First-principles data

PBEsol predicts that Bi/Sc co-doped SrTiO3 perovskite (1 Bi replacing Sr and 1 Sc replacing Ti per 8 f.u.) (one quasi-random structure, cell and atomic positions fully optimized) (remark: not checked against measurements) has an energy relative to 0.875 perovskite SrTiO3 + 0.125 perovskite BiScO3 of 50.5 meV per formula unit.